Simulation summary

| Crystal | Space group | Method | Remark | Lowest ω_opt(Γ) (< 0 if imaginary) [cm⁻¹] |
|---|---|---|---|---|
| orthorhombic NiSnSb | Pmn2_1, No. 31 | MACE-MPA-0 (machine-learned potential) | doubtful: it relaxed to a cell whose proportions differ from the given one's by over 8% | 70.79 |
| LaBiO4 | C2/c | MACE-MPA-0 (machine-learned potential) | - | 88.05 |
| hexagonal LuScO3 (lutetium scandate) | P6_3/mmc, No. 194 | SevenNet-l3i5+D3(BJ) (machine-learned potential) | - | 60.88 |
| triclinic AsNbO4 | P-1, No. 2 | SevenNet-0+D3(BJ) (machine-learned potential) | - | 97.54 |
| rhombohedral YZnAsO | R-3m, No. 166 | SevenNet-0 (machine-learned potential) | - | 60.11 |
| MgPb2Sn2S5 | R3m | MACE-MPA-0 (machine-learned potential) | - | 29.34 |
| Sr2IrGe | Amm2 | MACE-MPA-0 (machine-learned potential) | - | 57.78 |
| Cu2AlTeSe2 | Cmc21 | PBEsol | - | 48.64 |
| monoclinic MgPt2Si2 | C2/m, No. 12 | MACE-MPA-0 (machine-learned potential) | - | 83.28 |
| rhombohedral RbIrTe2 | R-3m, No. 166 | PET-OMAD-S (machine-learned potential) | - | 52.72 |
| Sr2MgNiIn6 | P-3m1 | SevenNet-0 (machine-learned potential) | - | 30.93 |
| rhombohedral Bi3S4 | R-3m, No. 166 | rVV10 | - | 32.24 |
| rhombohedral SnGeSeTe | R3m, No. 160 | PET-MAD-S 1.6 (machine-learned potential) | doubtful: it relaxed to a cell whose proportions differ from the given one's by over 8% | 51.79 |
| tetragonal Ti5Pd3 | P4/mmm, No. 123 | PBEsol | - | 67.67 |
| rhombohedral In3Ga2P2Sb3 | R3m, No. 160 | PET-OMAD-S+D3(BJ) (machine-learned potential) | - | 24.30 |
| SrZnOTe | Cmc21 | MACE-MPA-0+D3(BJ) (machine-learned potential) | - | 32.76 |